DFT results

Cd2HgZnS4 (P1) / DFT-HSE06 / calculated bandgap: 1.65 eV
monoclinic ordered NbReS3.5Te0.5 (No. 6), +1% uniaxial strain along [010] / r2SCAN+D3(BJ) / calculated bandgap: 0.45 eV
ReSnTeS2Se (Cm), +3% biaxial strain in the (010) plane / DFT-r2SCAN / calculated bandgap: 0.00 eV
triclinic PbCd2ZnSe4 (No. 1), P1 order with 58% unlike pairs / DFT-HSE06 / calculated bandgap: 1.61 eV